Computed values

## reaction Cu(dmap)2* → Cu(CH3N(CH3)CH2C(CH3)O)(dmap)* + H* on Cu(111), dmap: 1-dimethylamino-2-propoxide
rev-vdW-DF2 results
carbon-hydrogen distance in the activated complex (bond being broken): 1.72 Å
rigid-slab imaginary frequency at the first-order saddle point, given as a positive number: 614 cm^-1
transition-state net Bader charge of the adsorbate: -0.35 e
zero-point energy correction to the forward activation energy: -0.19 eV

## surface reaction C₂H₅(ads) + O(ads) → C₂H₄(ads) + OH(ads) on Mo(321)
rev-vdW-DF2 results
carbon-hydrogen distance in the activated complex (bond being broken): 1.58 Å
forming H-O bond distance at the TS: 1.23 Å
rigid-slab imaginary frequency at the first-order saddle point, given as a positive number: 1382 cm^-1
transition-state net Bader charge of the adsorbate: -1.40 e
zero-point energy correction to the forward activation energy: -0.15 eV

## CH₃CCH(ads) → CH₂CCH(ads) + H(ads) on the Rh(211) surface
rev-vdW-DF2 results
carbon-hydrogen distance in the activated complex (bond being broken): 1.50 Å
rigid-slab imaginary frequency at the first-order saddle point, given as a positive number: 838 cm^-1
transition-state net Bader charge of the adsorbate: -0.32 e
zero-point energy correction to the forward activation energy: -0.14 eV

## surface reaction CH₂CHO(ads) + O(ads) → CH₂CO(ads) + OH(ads) on Ru(0001)
rev-vdW-DF2 results
carbon-hydrogen distance in the activated complex (bond being broken): 1.55 Å
forming H-O bond distance at the TS: 1.30 Å
rigid-slab imaginary frequency at the first-order saddle point, given as a positive number: 1521 cm^-1
transition-state net Bader charge of the adsorbate: -1.23 e
zero-point energy correction to the forward activation energy: -0.15 eV

## reaction Ir(MeCp)(chd)* → Ir(cyclo[C(CH2)CHCHCHCH])(chd)* + H* on Ir(211), chd: 1,3-cyclohexadiene
rev-vdW-DF2 results
carbon-hydrogen distance in the activated complex (bond being broken): 1.48 Å
rigid-slab imaginary frequency at the first-order saddle point, given as a positive number: 833 cm^-1
transition-state net Bader charge of the adsorbate: -0.22 e
zero-point energy correction to the forward activation energy: -0.17 eV

## cleavage of hydrogen from surface-bound CH₃CH₂CH₂C, with CH₃CH₂CHC and H both staying adsorbed, on CoSi₂(111) terminated by silicon
rev-vdW-DF2 results
carbon-hydrogen distance in the activated complex (bond being broken): 1.61 Å
rigid-slab imaginary frequency at the first-order saddle point, given as a positive number: 1001 cm^-1
transition-state net Bader charge of the adsorbate: -1.13 e
zero-point energy correction to the forward activation energy: -0.17 eV

## the reaction CH3CH* → CH3C* + H* on Ni(111)
rev-vdW-DF2 results
carbon-hydrogen distance in the activated complex (bond being broken): 1.58 Å
rigid-slab imaginary frequency at the first-order saddle point, given as a positive number: 700 cm^-1
transition-state net Bader charge of the adsorbate: -0.30 e
zero-point energy correction to the forward activation energy: -0.10 eV

## cleavage of hydrogen from surface-bound C₂H₂, with CHC and H both staying adsorbed, on NiSi₂(111) terminated by silicon
rev-vdW-DF2 results
carbon-hydrogen distance in the activated complex (bond being broken): 1.50 Å
rigid-slab imaginary frequency at the first-order saddle point, given as a positive number: 1229 cm^-1
transition-state net Bader charge of the adsorbate: -1.72 e
zero-point energy correction to the forward activation energy: -0.20 eV

## reaction of adsorbed cyclo[CCHCH(O)CH₂CH₂CH] with adsorbed O to adsorbed cyclo[CCCH₂CH₂CH(O)CH] and OH on W(110)
rev-vdW-DF2 results
carbon-hydrogen distance in the activated complex (bond being broken): 1.59 Å
forming H-O bond distance at the TS: 1.27 Å
rigid-slab imaginary frequency at the first-order saddle point, given as a positive number: 1479 cm^-1
transition-state net Bader charge of the adsorbate: -2.72 e
zero-point energy correction to the forward activation energy: -0.13 eV

## reaction Ru(C6H6)(chd)* → Ru(cyclo[CCHCHCHCHCH])(chd)* + H* on Ru/Si-terminated CsCl-type RuSi(110), chd: 1,3-cyclohexadiene
rev-vdW-DF2 results
remark: the barrier may be too low, as DFT didn't follow the whole path
carbon-hydrogen distance in the activated complex (bond being broken): 1.46 Å
rigid-slab imaginary frequency at the first-order saddle point, given as a positive number: 711 cm^-1
transition-state net Bader charge of the adsorbate: 0.19 e
zero-point energy correction to the forward activation energy: -0.11 eV

## the reaction cyclo[CH2CH2CH2CH2CH]* → cyclo[CH2CH2CH2CHCH]* + H* on N-terminated ε-TaN(10-11)
rev-vdW-DF2 results
carbon-hydrogen distance in the activated complex (bond being broken): 1.50 Å
rigid-slab imaginary frequency at the first-order saddle point, given as a positive number: 615 cm^-1
transition-state net Bader charge of the adsorbate: -0.46 e
zero-point energy correction to the forward activation energy: -0.12 eV

## CH₃N(C)CH₂CNCH₃(ads) → CH₃N(C)CH₂CNCH₂(ads) + H(ads) on the Co(0001) surface
rev-vdW-DF2 results
carbon-hydrogen distance in the activated complex (bond being broken): 1.53 Å
rigid-slab imaginary frequency at the first-order saddle point, given as a positive number: 955 cm^-1
transition-state net Bader charge of the adsorbate: -0.96 e
zero-point energy correction to the forward activation energy: -0.16 eV

## the reaction CH2NH* → CHNH* + H* on Sc/Si-terminated ScSi(010) (axes c < a < b)
rev-vdW-DF2 results
carbon-hydrogen distance in the activated complex (bond being broken): 1.80 Å
rigid-slab imaginary frequency at the first-order saddle point, given as a positive number: 712 cm^-1
transition-state net Bader charge of the adsorbate: -1.22 e
zero-point energy correction to the forward activation energy: -0.14 eV